Simulation summary

| compound | space group | system | functional | remark | result |
|---|---|---|---|---|---|
| Al5Sb4As | R-3m | - | TM | - | density of states within about 0.2 eV of the Fermi level 0.422 states/eV per atom |
| InGa5Al2P2As6 | Fmm2 | under biaxial strain of -3% in the (001) plane | DFT-r2SCAN | doubtful | mean electron mass 0.17 m_e |
| Rh5Zn4Al | P4/mmm | - | DFT-PBEsol | - | density of states within about 0.2 eV of the Fermi level 0.547 states/eV per atom; shear modulus (Hill average) 92.90 GPa; Young's modulus (Hill average) 241.8 GPa; elastic constant C11 290.8 GPa; elastic constant C12 159.4 GPa; elastic constant C13 160.7 GPa |
| Cr2TaMoC4 | Pmm2 | - | MACE-MPA-0 (machine-learned potential) | - | lowest optical phonon at the zone centre (negative if imaginary) 123.5 cm⁻¹ |
| LaY2RhPd2Ge3 | Amm2 | - | DFT-r2SCAN | - | density of states within about 0.2 eV of the Fermi level 0.396 states/eV per atom |
| UCr2 | Imma | - | DFT (LDA) | - | volume 14 Å³/atom |
| C10H12N2O4 | P-1 | - | r²SCAN+D3(BJ) | doubtful | mean electron mass 4.19 m_e |
| Zr4S2Se5Te | P3m1 | - | r²SCAN+D3(BJ) | - | energy of formation -1.6 eV/atom |